Sb4 V5 (I4/m)
functional: r²SCAN
free-carrier plasma frequency: 2.17 eV
root-mean-square Fermi velocity: 3.51 ×10⁵ m/s
electrical resistivity times electron MFP: 39.4 ×10⁻¹⁶ Ω m²
minimum unscreened plasma frequency: 0.90 eV
ħω_p (max): 3.54 eV
resistivity–mean free path product along the best axis: 15.4 ×10⁻¹⁶ Ω m²

C3 Ga3 Sc4 W2 (C2/c)
functional: r²SCAN
free-carrier plasma frequency: 3.10 eV
root-mean-square Fermi velocity: 3.98 ×10⁵ m/s
electrical resistivity times electron MFP: 21.5 ×10⁻¹⁶ Ω m²
minimum unscreened plasma frequency: 1.79 eV
ħω_p (max): 3.59 eV
resistivity–mean free path product along the best axis: 16.6 ×10⁻¹⁶ Ω m²

AgIn5 (P4/mmm)
functional: r²SCAN
free-carrier plasma frequency: 9.31 eV
root-mean-square Fermi velocity: 13.6 ×10⁵ m/s
electrical resistivity times electron MFP: 8.09 ×10⁻¹⁶ Ω m²
minimum unscreened plasma frequency: 8.93 eV
ħω_p (max): 9.49 eV
resistivity–mean free path product along the best axis: 7.81 ×10⁻¹⁶ Ω m²

Co1 Fe2 Pt5 (Pbam)
functional: r²SCAN
free-carrier plasma frequency: 4.63 eV
root-mean-square Fermi velocity: 5.00 ×10⁵ m/s
electrical resistivity times electron MFP: 13.6 ×10⁻¹⁶ Ω m²
minimum unscreened plasma frequency: 4.43 eV
ħω_p (max): 4.79 eV
resistivity–mean free path product along the best axis: 11.7 ×10⁻¹⁶ Ω m²